Calculated properties

- MoIr3Al2 in P4/mmm, (110) surface, 8.1 Å film: r2SCAN+SOC surface energy 2.66 J/m2
- (110) Ta2WMn surface in No. 225, 6.6 Å thick film: HSE06 hybrid DFT (remark: doubtful: it includes the strain energy of another functional's geometry) surface energy 2.30 J/m2
- (11-20) Hf2Ni3CuAl2 surface in No. 156, 6.1 Å thick film: HSE12s density of states within about 0.2 eV of the Fermi level 0.649 states/eV per atom
- (001) SrCaAuN surface in No. 63, 9.8 Å thick film: PBEsol+D3(BJ) surface energy 1.19 J/m2
- BaAg3Te3 in No. 148, neutral Ba-site vacancy, cell size N_atoms = 28: HISS density of states within about 0.4 eV of the Fermi level 0.641 states/eV per atom
- Fe2CoRu5Ga8 in I4/mmm: BEEF-vdW (remark: doubtful: it includes the strain energy of another functional's geometry) energy of formation -0.21 eV/atom
- Cu6Zn6In in No. 12, neutral In on the Cu site (site 2 of 2), 26-site supercell, all Δμ = 0 relative to the elemental phases: MACE-MPA-0 (machine-learned potential) defect formation energy 0.97 eV
- Ca2Rh4NiB4 in No. 69, Ca-site Hf, substituted fraction x = 1/8: DFT (PBEsol) substitution energy 0.48 eV
- θ-TaN, Ta-site Rh, substituted fraction x = 1/18: r2SCAN meta-GGA substitution energy 3.86 eV
- Hf2Ti3Rh in No. 166, neutral Hf on the Rh site, cell size N_atoms = 24: WC density of states within about 0.4 eV of the Fermi level 1.217 states/eV per atom
- Co6Cu in No. 12: MEAM (force field) bulk modulus 190 GPa
- MgIrRhAl in No. 216: r2SCAN meta-GGA (remark: doubtful) density of states within about 0.4 eV of the Fermi level 0.315 states/eV per atom
- (10-10) RbMo3Se3 surface in No. 176, 8.0 Å thick film: MGGAC work function 3.21 eV
- YNi2Ga in No. 166: r2SCAN-L density of states within about 0.2 eV of the Fermi level 0.610 states/eV per atom, mean Fermi velocity 4.888 10⁵ m/s
- AgCu7 in No. 139: DFT (PBEsol) (remark: without LO-TO splitting) top optical phonon 249 cm-1
- Pb4S3Te in No. 6, Pb-site Sb (site 1 of 4), substituted fraction x = 1/16: HSE06 hybrid DFT (remark: doubtful: it includes the strain energy of another functional's geometry) substitution energy 1.41 eV